* clean (110) surface of molybdenum, surface Mo atom (bonded to 10 Mo, and to N of the adsorbate; 0.2 Å above the adsorbate-free surface's top heavy atom) beside intact adsorbed HfCp(NMe2)3, coverage 0.89 per nm²: RPBE ΔSCF on r2SCAN+rVV10 geometries (remark: its lab check passed, but had no case like this; partly dissociated, with a bond stretched by over 18%) E_B(Mo 3d5/2) (E_F = 0, calibrated to one experimental line) 227.76 eV, Mo 3d5/2 core-level shift with respect to the substrate line -0.14 eV